DFT results

Al4N2AsSb (space group Pmm2), -1% biaxial strain in the (100) plane by PBEsol → density of states within about 0.2 eV of the Fermi level 0.232 states/eV per atom
La5Cu4Al (space group P4/mmm, no. 123) by r2SCAN (remark: doubtful) → density of states within about 0.2 eV of the Fermi level 0.677 states/eV per atom